First-principles data

With HSE06 on r²SCAN geometries, we obtain for an In atom (neighbours O at 2.01, 2.07, 2.09, 2.13 and 2.61 Å; nearest metal In at 3.33 Å; 2.3 Å from the defect) at an O vacancy (charge +1; the missing O was bonded to 4 In; nearest metals In at 1.9 Å, In at 2.2 Å, In at 2.3 Å, In at 2.6 Å and In at 3.6 Å) in amorphous In$_2$O$_3$ (remark: a learned potential made the glass; it may ionize in a larger cell; this form is never the stable one in HSE06) a spin-up minus spin-down s-electron count in the atomic PAW sphere of 0.006 electrons, a p component of the local spin magnetization in the PAW sphere of 0.003 electrons and a d spin density integrated over the atom's PAW sphere of 0.003 electrons.

Calculations on Mg substituting for Ag at the unstable stacking fault for 1/6[11$\bar{2}$] slip on (111) in cubic elemental silver (#225) with r2SCAN yield a magnesium Bader net charge at the nearest site to the fault plane of 1.56 e, a d$_{min}$(Mg–X) at the site nearest the fault plane, X = any neighboring atom of 2.834 Å, a Bader charge on Mg in the bulk-like region far from the fault of 1.57 e, a nearest-neighbor distance of Mg far from the fault of 2.902 Å and a relaxation volume far from the fault of 0.6 Å^3.

With r²SCAN+rVV10, we obtain for a Si atom (in Cl2HSi; bonded to H and 2 Cl, and to O of the surface) of the adsorbed product of the step O-H* + SiHCl3 → O-SiHCl2* + HCl on amorphous SiO$_2$ with 4.1 OH groups/nm² (adsorption density 0.69 nm⁻²) (remark: one small patch, and a learned potential made the glass; the surface is metastable, as it has a lower form; the product may have lower forms) a d_Si-H of 1.46 Å, a shortest Si-Cl bond distance of 2.03 Å, a distance from Si to its farthest bonded Cl neighbor of 2.06 Å, a Si–O bond length to the surface of 1.60 Å and a height h above the top non-H atom of the adsorbate-free slab of 0.6 Å.

Calculations on the gas-phase oxidative addition Ir(acac)(CO) + H2 → IrH2(acac)(CO) (acac: acetylacetonate) with PBE0-D3(BJ)//ωB97X-D3(BJ) (remark: the same calculation in ωB97M-V missed its lab check on transition metals' reaction enthalpies) yield a reaction enthalpy ΔH$_r$ (298 K) of -196.4 kJ mol⁻¹.

With optB88-vdW//r²SCAN+rVV10, we obtain for the reaction Mo(PhEt)2 → C16H19Mo* + H* (by C-H scission; Mo(PhEt)2 = bis(ethylbenzene)molybdenum) at a full inhibitor layer of 3-hexyne (bound by hexyne → C6H9* + ½ H2; 3.3 per nm²), less one molecule per cell, on clean Mo(110) (surface cell area 1.54 nm²) (remark: not checked against measurements) an E$_a$ from the adsorbed state of 0.97 eV.

Calculations on brookite TiO$_2$(001) (Pbca, free-standing slab, 6 cation layers) (planes indexed using lattice constants 9.2, 5.4, 5.1 Å, after adsorption of 3 H$_2$O on each face of the 50 Å² cell) with r²SCAN+rVV10 (remark: not checked against measurements) yield an average net cation charge from Bader analysis in cation layer 1 from the surface, mean of both surfaces of 2.33 e, an average net cation charge from Bader analysis in cation layer 2 from the surface, mean of both surfaces of 2.35 e and an average net cation charge from Bader analysis in cation layer 3 from the surface, mean of both surfaces of 2.35 e.

Calculations on the reaction Si-N + NH3 → Si-NH2 + H-N of one molecule with one Si-N bond in amorphous Si2N2O (at one 1.69 Å bond picked as typical, with the attacked Si bonded to 1 O and 3 N, and the leaving N to 3 Si at angles of 90° and 156° to the bond) with r²SCAN on r²SCAN+rVV10 geometries (remark: barely checked against measurements; a learned potential made the glass; probably about 0.2 eV too low, to judge by coupled cluster on molecules; the attacked bond doesn't fully break; a higher saddle may lie on the way) yield an E$_{TS}$ (vs. free gas + empty glass) of 2.78 eV and an activation energy E$_a$ from the lowest-energy pre-reaction state at the bond of 1.52 eV.

Calculations on gaseous ZnMe(NC4H8) (name: methyl(pyrrolidino)zinc) with B2GP-PLYP-D3(BJ)//ωB97X-D3(BJ) (remark: not checked against measurements) yield an IE_v of 7.46 eV and an adiabatic ionization energy of 7.06 eV.

Calculations on tetragonal Ir$_3$Si (#140) (DFT-r2SCAN optimised crystal structure) with PBEsol yield a Sharvin conductance per unit area through the (001) plane of 0.391 ×10¹⁵ S/m², a Sharvin conductance per unit area through the (100) plane of 0.375 ×10¹⁵ S/m², a Sharvin conductance per unit area through the (110) plane of 0.378 ×10¹⁵ S/m², a Sharvin conductance per unit area through the (101) plane of 0.391 ×10¹⁵ S/m² and a Sharvin conductance per unit area through the (111) plane of 0.391 ×10¹⁵ S/m².

With r²SCAN+rVV10, we obtain for a single Ru adatom on Co(0001) under 1.5% of biaxial compression (remark: not checked against measurements) an adatom migration barrier for hopping in the most favorable direction of 0.054 eV.

With LC-ωPBE-D3(BJ)/SMD//B3LYP-D4, we obtain for the aqueous cleavage of the In-N bond of InCl2(H2O)-NH2 (a cluster model of InN) by HCl (3 further explicit waters, etchant at 1 mol/L, its parts already together, a path on which the metal first binds the new group) (remark: this method missed its lab check; the metal has fewer neighbors than in many solids, so may react far more easily than its film; the metal may hold too few waters; ωB97M-V's barriers on metals are below measured ones) a ΔG‡(25 °C, largest rise from reactants or any earlier minimum) of 50.8 kJ mol⁻¹ and a log₁₀(k$_{TST}$/s⁻¹) per bond (25 °C, [preassociated etchant] = 1 M) of 3.9.

With r²SCAN+rVV10 on rev-vdW-DF2 geometries, we obtain for an ordered monolayer of the carboxylic acid C19H38O2 (R-COOH → RCOO* + ½ H2, R = octadecyl) on clean Ta(110) (remark: not checked against measurements; a small difference, which magnifies errors; at one density or more, a carboxylate has bent over, and binds through its carbon too) a reaction energy per additional molecule as coverage goes from 3.72 to 4.35 nm⁻² (negative if favourable) of -8.6 eV and a reaction energy per additional molecule as coverage goes from 4.35 to 5.21 nm⁻² (negative if favourable) of -2.7 eV.